Calculated properties

r²SCAN gives monoclinic K2Zn(CO3)2 in C2/m, #12 a calculated density of 3.32 g/cm3, an energy above the convex hull of competing phases of 11 meV atom⁻¹ and a cohesive energy (E_coh) of 4.97 eV per atom.